Calculated properties

Ga on As's site near the interface of pseudomorphic Al0.25Ga0.75As on GaAs(001), 4.9 Å into the Al0.25Ga0.75As from interface 1, at a site bonded to 1 Al + 3 Ga | TASK (remark: one site in one model; one charge is only metastable; not converged with the cell's size; the same calculation in HSE06 missed its lab check) | trap energy E<sub>T</sub> − E<sub>V</sub> for the +2/+1 transition, with respect to the GaAs valence band: -0.44 eV